Task: estimate the optB86b-vdW result for a Sn_i[0] center in Mg6CoSn2 (P-62m) (27-site supercell).
Answer: density of electronic states g(E) within roughly 0.4 eV on either side of the Fermi level 0.402 states/eV per atom, spin polarisation near the Fermi level -4.02 %, net magnetic moment of the simulation cell (spin only) 0.548 μB and maximum atom-resolved spin moment 0.361 μB

Q: What does DFT (r2SCAN) give for a (1 0 1) slab of Rh3Si (I4/mcm) (6.5 Å thick)?
A: The work function φ is 4.91 eV.

Q: What does DFT (r2SCAN) give for Ba2Ti6O13 (C2/m)?
A: The lattice parameter a is 14.98 Å, the lattice parameter b is 3.950 Å and the cell length c is 9.091 Å.

Q: What does DFT (r2SCAN) give for a Pd_Ni center (site 1 of 2) in Ni3Al2 (Fdd2) (1/18 substitution)?
A: The substitutional energy is -0.24 eV.

Q: What does r²SCAN+rVV10 give for a (0 1 0) slab of Mg5VRh6 (Cmmm) (19.4 Å thick)?
A: The work function φ is 4.07 eV.

Q: What does r²SCAN+rVV10 give for a V_Sb[0] center (8-fold site) in CaMnSb2 (P4/nmm) (supercell size: 32 atoms, reference: pure elements) (remark: not the ground state; doubtful)?
A: The E_f is 1.13 eV.

Q: What does r²SCAN-L give for a neutral Se-on-Y antisite (next to 3 S and 3 Se) in Y6Se2S3 (P-1) (33-atom cell, from the pure elements) (remark: doubtful: it includes the strain energy of another functional's geometry)?
A: The E_f is 2.22 eV.

Q: What does vdW-DF-cx give for Bi substituting for Sn in CdSnPSb (P1) (1 in 10) (remark: doubtful: it includes the strain energy of another functional's geometry)?
A: The substitutional energy is 0.98 eV.

Task: estimate the r²SCAN-L result for MgHfIr2 (Fm-3m).
Answer: V/N 16.1 Å³ per atom

Q: What does SevenNet-0 (machine-learned potential) give for the (010) surface of ThZrTiO6 (Cm) (7.8 Å film)?
A: The surface energy is 0.78 J/m².

Q: What does optB88-vdW give for a Si_N center (site 3 of 4) in Y6ScInN8 (P2/m) (1/16 substitution) (remark: doubtful: it includes the strain energy of another functional's geometry)?
A: The substitutional energy is 5.54 eV.

Q: What does HISS give for Ag substituting for Pb in a sheet of PbI2 (1 in 12)?
A: The net magnetic moment of the simulation cell (spin only) is 1 μB and the maximum atom-resolved spin moment is 0.190 μB.

Task: estimate the vdW-DF-cx result for Ni3CuAl6 (P3m1).
Answer: density of electronic states g(E) within roughly 0.4 eV on either side of the Fermi level 0.228 states/eV per atom

Q: What does DFT (PBEsol) give for a (1 0 0) slab of SrPdCuGe2 (I-4m2) (6.5 Å thick)?
A: The density of electronic states g(E) within roughly 0.2 eV on either side of the Fermi level is 0.664 states/eV per atom.

Task: estimate the DFT (r2SCAN) result for a neutral O interstitial in SrW4O12 (Im-3m) (34-atom cell).
Answer: density of electronic states g(E) within roughly 0.4 eV on either side of the Fermi level 0.370 states/eV per atom

Q: What does r²SCAN+D3(BJ)-ATM give for a Ti_Zn center (site 2 of 2) in 4H-ZnS (1/16 substitution)?
A: The net magnetic moment of the simulation cell (spin only) is 2 μB and the maximum atom-resolved spin moment is 1.470 μB.